Simulation summary

Within r2SCAN-L, LaRhSi₃ (space group I4mm) is found to have a density of states within about 0.2 eV of the Fermi level of 0.365 states/eV per atom. Within GGA-PBEsol, Cu₅Sn₂ (space group P4/mmm) (constrained to the Pt₅Sn₂ lattice) is found to have a theoretical band gap of 0.00 eV. half-Heusler TaPtGa (uniaxial strain ∥ [110]: -2%) was studied in PET-OMAD-S (machine-learned potential), where its volume equals 17.8 Å³ per atom. AuAsO2 (space group P21/m) was studied in r²SCAN (remark: doubtful: it relaxed to a cell whose proportions differ from the given one's by over 8%), where its transverse speed of sound in a polycrystal equals 1.180 km/s and its elastic Debye temperature equals 157.2 K. Within LDA, Be₃Zn₃SeTe₅ (space group P3m1) is found to have a hole mass (harmonic mean over directions) of 0.309 m_e. Within HSE06, Zr₈Co₃Ni (space group P422) is found to have a formation energy of -0.10 eV per atom. Ta₂V (space group I4/mmm) (constrained to the Ta₂Nb lattice) was studied in HSE06, where its theoretical band gap equals 0.00 eV. Within r²SCAN, Hf2RuPd (space group P4/mmm) is found to have a formation energy of -0.71 eV per atom. Within MS1, Mg₆TiO₈ (space group Fm3̄m) (remark: doubtful) is found to have an electron effective mass of 3.12 electron masses. Zn₅Cu₄ (space group I4/mmm) (P = 8 GPa) was studied in GGA-PBEsol, where its density of states within about 0.2 eV of the Fermi level equals 0.213 states/eV per atom. AuBiF₄ (space group I4₁/amd) was studied in HSE06, where its lowest optical phonon at the zone centre (negative if imaginary) equals -64.39 cm⁻¹. Within r²SCAN, W₄Nb₃Mo (space group Cm) ((001) in-plane biaxial strain of +1.5%, no out-of-plane cell relaxation) is found to have a lowest optical phonon at the zone centre (negative if imaginary) of 139.6 cm⁻¹. Within RS-DDH, SrGeF₆ (space group R3̄m) is found to have a theoretical band gap of 11.26 eV. Within r²SCAN, Ba₃PtAu₂P₃ (space group R32) is found to have a theoretical band gap of 0.00 eV. Within r²SCAN, LaCoP (space group I4₁md) is found to have a volume of 18.8 Å³ per atom. Within HSE06, Ti2N2S (space group I4/mmm) (remark: without LO-TO splitting) is found to have a highest zone-center phonon of 662 cm⁻¹. YAu₃Ge (space group P4mm) was studied in GGA-PBEsol, where its resistivity times mean free path, ρλ (in the basal plane) equals 13.60 10⁻¹⁶ Ω m², its resistivity times mean free path, ρλ (along c) equals 13.84 10⁻¹⁶ Ω m², its Poisson's ratio (Hill average) equals 0.385, its longitudinal speed of sound in a polycrystal equals 3.570 km/s, its transverse speed of sound in a polycrystal equals 1.545 km/s and its elastic Debye temperature equals 192.2 K. Co₇Al (space group Fm3̄m) (uniaxial strain ∥ [001]: -0.75%) was studied in MEAM (force field), where its lowest optical phonon at the zone centre (negative if imaginary) equals -68.29 cm⁻¹. Within GGA-PBEsol, Zn4SeTe3 (space group R-3m) is found to have a density of states within about 0.2 eV of the Fermi level of 0.431 states/eV per atom. Within r2SCAN+rVV10, Rh₂Ni₂Mg₃In (space group Fmmm) (+1.5% (100) biaxial strain) is found to have a volume of 14.7 Å³ per atom. Within HSE06, CdHgS₂ (space group P3m1) (superlattice period 2 + 2) is found to have a theoretical band gap of 0.96 eV. Sr₂RuN₂ (space group I4/mmm) was studied in MACE-MPA-0 (machine-learned potential), where its lowest optical phonon at the zone centre (negative if imaginary) equals 103.6 cm⁻¹. Within GGA-PBEsol, MgZrPtAg (space group F4̄3m) is found to have a lowest optical phonon at the zone centre (negative if imaginary) of 74.03 cm⁻¹, an electron-phonon coupling constant λ of 0.712 and an electrons' mean free path at 300 K of 2.767 nm. TiTaRe2Mo4 (space group R-3m) was studied in GGA-PBEsol, where its density of states within about 0.2 eV of the Fermi level equals 0.434 states/eV per atom, its shear modulus (Hill average) equals 130.6 GPa, its Young's modulus (Hill average) equals 339.0 GPa, its elastic constant C11 equals 447.4 GPa, its elastic constant C12 equals 188.6 GPa and its elastic constant C13 equals 203.3 GPa. Zr₃BC₃ (space group P4/mmm) was studied in GGA-PBEsol (remark: without LO-TO splitting), where its highest zone-center phonon equals 1268 cm⁻¹. Al₄TeSeS₂ (space group R3m) was studied in HSE06+D3(BJ), where its volume equals 23.6 Å³ per atom. Within LDA, Ag₂Zn₂AlInSe₆ (space group P1) (remark: doubtful: the gap is so narrow that the bands may be crossed or inverted) is found to have a theoretical band gap of 0.11 eV. HfPdCuSn₂ (space group I4̄m2) was studied in GGA-PBEsol (remark: without LO-TO splitting), where its highest zone-center phonon equals 235 cm⁻¹. Within HSE06, Hf4Si3Ge (space group Pmm2) is found to have a formation energy of -0.51 eV per atom. Within GGA-PBEsol, Ag₆Si (space group C2/m) is found to have a volume of 16.4 Å³ per atom. rock-salt AlP (space group Fm-3m) was studied in rSCAN, where its density of states within about 0.2 eV of the Fermi level equals 0.289 states/eV per atom and its mean Fermi velocity equals 6.308 10⁵ m/s. Within LDA, ZrTiAs (space group I4/mmm) (P = 15 GPa) is found to have a volume of 15.5 Å³ per atom.